Simulation summary

O6 Pb1 Ru2 (11-20) (P-31m, #162), slab thickness = 10.5 Å | HISS | theoretical E_g^dir 0.781 eV
ordered Ba0.5Ca0.5Mg0.5Zn0.5 (F-43m, #216), neutral point defect C_i, 32 atoms per supercell | optB88-vdW | density of electronic states g(E) within roughly 0.4 eV on either side of the Fermi level 0.798 states/eV per atom
Al3 Pt2 Rh1 (110) (P4/mmm, #123), slab thickness = 10.3 Å | hybrid DFT (HSE06) | density of electronic states g(E) within roughly 0.2 eV on either side of the Fermi level 0.241 states/eV per atom
Y2NiAs2 (P63/mmc), Sc substituting for Y, 1 in 12 | DFT (r2SCAN) | density of electronic states g(E) within roughly 0.4 eV on either side of the Fermi level 0.256 states/eV per atom
ordered Mg0.25Cd0.75Te (P-43m, #215) | MACE-MPA-0+D3(BJ) (machine-learned potential) | longitudinal sound speed in the polycrystalline material 3.180 km/s | shear sound speed (polycrystalline) 1.438 km/s | Debye characteristic temperature from elastic data 148.1 K
Au5Sb3 (Pmm2), Pb substituting for Sb (site 1 of 3), 1 in 12 | DFT (PBEsol) (remark: doubtful) | energy of substitution 0.07 eV
ordered Sb2Se1.5Te1.5 (010) (Immm, #71), slab thickness = 9.1 Å | DFT (PBEsol) | average nearest-neighbor distance ⟨d_NN⟩ 2.856 Å | slab thickness between the outermost nuclei 6.077 Å | closest atom–atom distance 2.742 Å
ordered In0.5Ga0.5P0.25Sb0.75 (P3m1, #156), neutral point defect In_Sb (site 3 of 3), 32 atoms per supercell | hybrid DFT (HSE06) | theoretical E_gap (HOMO-LUMO) 0.000 eV
Fe1 Ir2 Pt1 (I-4m2, #119) | r²SCAN+rVV10 | density of electronic states g(E) within roughly 0.4 eV on either side of the Fermi level 0.768 states/eV per atom | spin polarisation near the Fermi level -7.04 % | largest on-site spin moment 3.352 Bohr magnetons
Al1 Mo2 W1 (Fm-3m, #225) | DFT (r2SCAN) | lattice parameter along the a axis 6.274 Å
ordered Hf0.5Zr0.5Ir2 (F-43m, #216) | DFT (PBEsol) | incompressibility 275 GPa
Nb5Se2 (I4/mmm), sheet, 2 layers | HSE06+D3(BJ) | density of electronic states g(E) within roughly 0.2 eV on either side of the Fermi level 0.558 states/eV per atom
Au4 Y1 (C2/m, #12) | hybrid DFT (HSE06) | density of electronic states g(E) within roughly 0.2 eV on either side of the Fermi level 0.235 states/eV per atom
Cu1 Ga1 Ge1 Zr1 (P4/nmm, #129), point defect Li_Cu, substitution level 1/8 | DFT (LDA) | density of electronic states g(E) within roughly 0.4 eV on either side of the Fermi level 0.496 states/eV per atom
zinc-blende ZnS (F-43m, #216), point defect Mo_Zn, substitution level 1/16 | PET-OMat-S+D3(BJ) (machine-learned potential) | energy of substitution 3.12 eV
Mo2 Ru1 V3 (110) (P4/mmm, #123), slab thickness = 8.5 Å | DFT (PBEsol) | theoretical energy gap 0.00 eV